Ti₂ZnGe₃ (Amm2) | LDA (remark: doubtful: it includes the strain energy of another functional's geometry) | energy of formation -0.45 eV per atom
BiSb₃Se₄Te₂ (Cm), 2D sheet, 2 layers | PBEsol+D3(BJ) | ionization potential 5.49 eV